bare Mo(110) versus amorphous Si$_3$N$_4$ with 4.3 NH$_2$ and 4.3 NH per nm², initial uptake of MoOF4 with no inhibitor, precursor pressure of 10 Pa
functional: transition-state theory on optB88-vdW//r2SCAN+rVV10 (no better than guessing on published processes)
remark: r2SCAN+rVV10 missed its lab check on sticking probabilities; first steps on ideal surfaces, not a film's selectivity; one patch of a glass that a learned potential made; the slab has a lower form; this approach missed its lab check on selectivity; uptake on Mo(110) may be too high
log10 of the uptake rate on Mo(110) over that on Si3N4 (250 °C): 0.0
log10 of the uptake rate on Mo(110) over that on Si3N4 (400 °C): 0.0
log10 of the uptake rate on Mo(110) over that on Si3N4 (550 °C): 0.0